Computed values

CdPtGe (Pnma) by r2SCAN => cell volume per atom 17.9 Å3/atom